Computed values

Compound & Symmetry & Case & Theory & Result \\
\hline
GeSn2C3 & P3m1 & at 8 GPa & rev-vdW-DF2 & lattice parameter a 2.976 Å; c-axis lattice parameter 10.96 Å; ρ 6.839 g/cm³; average nearest-neighbor distance 1.962 Å; shortest C–neighbor distance in the first coordination shell 1.445 Å; largest C–ligand distance in the first coordination shell 1.794 Å \\
CNTa$_{2}$ & No. 156 & - & r²SCAN & electronic DOS in a window of about ±0.2 eV centered on the Fermi energy 0.531 states/eV per atom \\
titanium orthosilicate & No. 216 & - & PBE & bulk elastic modulus 112 GPa \\
O$_{4}$SiSn & No. 65 & (001) biaxial strain, ε = +1% & PET-OMAD-S (machine-learned potential) & strain energy 2.491 meV/atom; average in-plane normal stress (+ tensile, − compressive) 3.934 GPa \\